DFT results

formula	space group	method	remark	result	expt.
Bi3Be4Na	R-3m	r²SCAN	-	density of electronic states g(E) within roughly 0.2 eV on either side of the Fermi level 0.110 states/eV per atom	-
Cu3PS4	P-43m	GAM	without LO-TO splitting	highest optical phonon frequency at Γ 482 cm^-1	Cu3PS4 (Pmn21): highest zone-centre phonon 539 cm⁻¹ (298 K, A' mode, IR and Raman)
zinc-blende cadmium sulphide	-	r²SCAN	-	K0 61 GPa	CdS (P63mc): bulk modulus 59 GPa
Cu4Y3Ge4	Immm	r²SCAN	-	unit-cell parameter a 4.187 Å; cell parameter along the b axis 6.624 Å; length of lattice vector c 13.88 Å; crystallographic density Dx 7.002 g/cm³; mean nearest-neighbour (NN) spacing 2.616 Å; shortest bond length from Cu to its first coordination sphere 2.473 Å	-